DFT results

| Crystal | Symmetry | Case | Method | Remark | Result |
|---|---|---|---|---|---|
| NbWMo2Co12 | P-6m2 | - | PBEsol | - | ΔEf -0.15 eV/atom |
| tungsten hexachloride | P-31m | - | r2SCAN+SOC | - | calculated energy band gap 1.68 eV |
| FeCoNi2 | I4/mmm | -1.2% biaxial strain parallel to (001) | r²SCAN | - | net spin moment 1.47 μB/atom |
| Mg2Sn2SbPAs2 | P1 | - | r2SCANh | - | calculated minimum direct band gap 1.342 eV |
| W2Pt2AlCu | P21/m | -3% biaxial strain parallel to (001) | r²SCAN | - | strain perpendicular to the (001) plane 3.280 % |
| YFeIn | C2/m | under 8 GPa | HSE06 | doubtful: it relaxed to a cell whose proportions differ from the given one's by over 8% | calculated energy band gap 0.00 eV |
| Pd5SnTe2 | I4/mmm | +2% biaxial strain in the (001) plane, other dimensions held | r2SCAN+D3(BJ) | - | mean nearest-neighbour (NN) spacing 2.687 Å; shortest bond length from Sn to its first coordination sphere 2.810 Å; maximum distance from Sn to its first-shell neighbors 2.894 Å |
| LaOs2In2B | P4/mmm | - | r²SCAN | - | density 11.17 g/cm³; mean nearest-neighbour (NN) spacing 2.488 Å; cell parameter a 4.320 Å; c 6.051 Å; ⟨d⟩ from the Os site to its 2 NNs 2.160 Å |
| HfFeAuSi2 | I-4m2 | - | PET-OMat-S (machine-learned potential) | - | frequency of the lowest Γ-point optical mode (negative values denote imaginary frequencies) 52.82 1/cm |
| Ba3As2Sb | P-62m | - | r²SCAN | - | elastic Debye temperature θD 176.9 K |
| HfPtS4 | P1 | at 6 GPa | r2SCAN+rVV10 | doubtful | electron effective mass m* 0.60 m0 |
| Ag4Cu3Al | I4/mmm | in the Pt4Cu3Al lattice | PBEsol | - | elastic stiffness c33 191.4 GPa; elastic stiffness c44 101.5 GPa; Poisson's ratio (Hill) 0.402; polycrystalline P-wave velocity 4.917 km/s; polycrystalline shear wave velocity 1.993 km/s; elastic Debye temperature θD 282.7 K |